## SrCu2Si2 in I4/mmm, r2SCAN structure
LAK results
product ρλ of resistivity and mean free path (constant mean free path, along a): 13.9 ×10⁻¹⁶ Ω m²
product ρλ of resistivity and mean free path (constant mean free path, along c): 10.5 ×10⁻¹⁶ Ω m²
product ρλ of resistivity and mean free path (constant mean free path, from the conductivity's mean over directions): 12.6 ×10⁻¹⁶ Ω m²

## LaIr$_{3}$Ge$_{2}$ in P6/mmm, hexagonal, structure optimized with r2SCAN
r²SCAN + SOC results
product ρλ of resistivity and mean free path (constant mean free path, along a): 40.3 ×10⁻¹⁶ Ω m²
product ρλ of resistivity and mean free path (constant mean free path, along c): 9.11 ×10⁻¹⁶ Ω m²
product ρλ of resistivity and mean free path (constant mean free path, from the conductivity's mean over directions): 18.8 ×10⁻¹⁶ Ω m²

## TaNi$_{2}$TeSe in Pnma, orthorhombic, crystal structure from r2SCAN, cell edges b, a, c in order of increasing length
r²SCAN + SOC results
remark: without dispersion, so weakly bound layers or chains may lie too far apart
product ρλ of resistivity and mean free path (constant mean free path, along a): 12.9 ×10⁻¹⁶ Ω m²
product ρλ of resistivity and mean free path (constant mean free path, along b): 17.0 ×10⁻¹⁶ Ω m²
product ρλ of resistivity and mean free path (constant mean free path, along c): 937 ×10⁻¹⁶ Ω m²
product ρλ of resistivity and mean free path (constant mean free path, from the conductivity's mean over directions): 21.8 ×10⁻¹⁶ Ω m²

## Ca$_{2}$In in Pnma, orthorhombic, crystal structure from r2SCAN, cell edges b, a, c in order of increasing length
hybrid DFT (HSE06) results
product ρλ of resistivity and mean free path (constant mean free path, along a): 34.3 ×10⁻¹⁶ Ω m²
product ρλ of resistivity and mean free path (constant mean free path, along b): 38.7 ×10⁻¹⁶ Ω m²
product ρλ of resistivity and mean free path (constant mean free path, along c): 63.2 ×10⁻¹⁶ Ω m²
product ρλ of resistivity and mean free path (constant mean free path, from the conductivity's mean over directions): 42.3 ×10⁻¹⁶ Ω m²

## Ti$_{3}$Ni$_{4}$ in R$\bar{3}$, rhombohedral, structure optimized with r2SCAN
hybrid DFT (HSE06) results
product ρλ of resistivity and mean free path (constant mean free path, along a): 21.1 ×10⁻¹⁶ Ω m²
product ρλ of resistivity and mean free path (constant mean free path, along c): 12.9 ×10⁻¹⁶ Ω m²
product ρλ of resistivity and mean free path (constant mean free path, from the conductivity's mean over directions): 17.4 ×10⁻¹⁶ Ω m²

## LiZrSe2 in P-3m1, r2SCAN structure
LAK results
remark: the lattice has imaginary phonons at 295 K in one or more functionals
product ρλ of resistivity and mean free path (constant mean free path, along a): 12.6 ×10⁻¹⁶ Ω m²
product ρλ of resistivity and mean free path (constant mean free path, along c): 102 ×10⁻¹⁶ Ω m²
product ρλ of resistivity and mean free path (constant mean free path, from the conductivity's mean over directions): 17.8 ×10⁻¹⁶ Ω m²

## ScAu in Pm$\bar{3}$m, cubic, structure optimized with r2SCAN
LAK results
remark: the lattice has imaginary phonons at 295 K in one or more functionals
product ρλ of resistivity and mean free path (constant mean free path): 9.48 ×10⁻¹⁶ Ω m²

## Sr$_{2}$Pd$_{3}$P$_{3}$ in Immm, orthorhombic, r2SCAN-relaxed structure, a < b < c
LAK results
product ρλ of resistivity and mean free path (constant mean free path, along a): 20.9 ×10⁻¹⁶ Ω m²
product ρλ of resistivity and mean free path (constant mean free path, along b): 22.7 ×10⁻¹⁶ Ω m²
product ρλ of resistivity and mean free path (constant mean free path, along c): 60.7 ×10⁻¹⁶ Ω m²
product ρλ of resistivity and mean free path (constant mean free path, from the conductivity's mean over directions): 27.7 ×10⁻¹⁶ Ω m²

## La$_{3}$Pt$_{3}$Bi$_{4}$ in I$\bar{4}$3d, cubic, structure optimized with r2SCAN
r²SCAN + SOC results
remark: without dispersion, so weakly bound layers or chains may lie too far apart
product ρλ of resistivity and mean free path (constant mean free path): 55.1 ×10⁻¹⁶ Ω m²

## ZrPtGa in P$\bar{6}$2c, hexagonal, structure optimized with r2SCAN
DFT-PBEsol results
product ρλ of resistivity and mean free path (constant mean free path, along a): 86.0 ×10⁻¹⁶ Ω m²
product ρλ of resistivity and mean free path (constant mean free path, along c): 16.9 ×10⁻¹⁶ Ω m²
product ρλ of resistivity and mean free path (constant mean free path, from the conductivity's mean over directions): 36.5 ×10⁻¹⁶ Ω m²

## LuPtSi in Pnma, r2SCAN structure, axes b < a < c
LAK results
product ρλ of resistivity and mean free path (constant mean free path, along a): 23.7 ×10⁻¹⁶ Ω m²
product ρλ of resistivity and mean free path (constant mean free path, along b): 10.5 ×10⁻¹⁶ Ω m²
product ρλ of resistivity and mean free path (constant mean free path, along c): 26.6 ×10⁻¹⁶ Ω m²
product ρλ of resistivity and mean free path (constant mean free path, from the conductivity's mean over directions): 17.2 ×10⁻¹⁶ Ω m²

## Li$_{2}$CdPb in Fm$\bar{3}$m, cubic, structure optimized with r2SCAN
LAK results
product ρλ of resistivity and mean free path (constant mean free path): 12.2 ×10⁻¹⁶ Ω m²